Computed values

[r²SCAN] V2P (Pnma): shortest V–P bond length = 2.32 Å
[r²SCAN] CuAu-ordered Ga₀.₅Al₀.₅N (P4̄m2): shortest Al–N bond length = 1.89 Å, shortest Ga–N bond length = 1.95 Å
[r²SCAN+rVV10] Ca2GeBr6 (P-31m): shortest Ge–Br bond length = 2.82 Å, shortest Ca–Br bond length = 2.89 Å
[r²SCAN] Ti4AlC3 (P63/mmc): shortest Ti–C bond length = 2.07 Å, shortest Ti–Al bond length = 2.89 Å
[r²SCAN+rVV10] CuO₈Re₂ (P1̄): shortest Re–O bond length = 1.70 Å, shortest Cu–O bond length = 1.93 Å